DFT results

Calculations on an Ag2GeS3(100) [Cmc21]/Ca3PN(110) [Pm-3m] stack with r2SCAN+rVV10 with HSE06 band edges yield a valence band discontinuity ΔEv (positive if higher in Ag2GeS3) of -1.40 eV and a conduction band discontinuity ΔEc (positive if higher in Ag2GeS3) of -1.40 eV. With r2SCAN+rVV10 with HSE06 band edges, we obtain for P-3m1 CaI2(0001) on Fm-3m MgO(100) a valence band discontinuity ΔEv (positive if higher in CaI2) of -0.49 eV and a conduction band discontinuity ΔEc (positive if higher in CaI2) of -2.91 eV. Calculations on a TiS2(0001) [P-3m1]/InSe(0001) [P63/mmc] junction with r2SCAN+rVV10 yield a separation work of 0.24 J/m2, a shortest film–substrate distance of 3.43 Å and an interface dipole potential of 0.36 eV. With r2SCAN+rVV10 with HSE06 band edges, we obtain for a BN(110) [F-43m]/LiO(10-12) [P63/mmc] stack a valence band discontinuity ΔEv (positive if higher in BN) of -0.39 eV and a conduction band discontinuity ΔEc (positive if higher in BN) of 1.05 eV.